Computed values

PtCu3Al4 [P4/mmm] by optB86b-vdW => calculated E_gap 0.0 eV
CaNiRuSi2 [I-4m2] by HSE06 => calculated E_gap 0.0 eV
LaNi2Ga2 [I4/mmm] by r2SCAN => calculated E_gap 0.0 eV
RbAgPbF6 [P312] by DD-r²SCANH+SOC => calculated E_gap 6.2 eV
Ba4AgAu3As2P2 [Imm2] by HSE06 => calculated E_gap 0.0 eV
LiAg3TiSe3S [R3m] by HSE06 => calculated E_gap 2.2 eV
Ag2HgSiTe2Se2 [Pc] by LDA (remark: doubtful: the gap is so narrow that the bands may be crossed or inverted) => calculated E_gap 0.1 eV
In4N2PAs [I-4], +3% (001) biaxial strain by HSEsol => calculated E_gap 0.2 eV
Al3In2As5 [Imm2] by HSE06 => calculated E_gap 1.7 eV
LaFeGa5 [P4/mmm], on the lattice of ScFeGa5 by HSE06 => calculated E_gap 0.0 eV
AsSeCl [P21/m] by HSE06+D3(BJ) => calculated E_gap 1.4 eV
FeCu2Ga4 [I4/mmm] by PBEsol+SOC => calculated E_gap 0.0 eV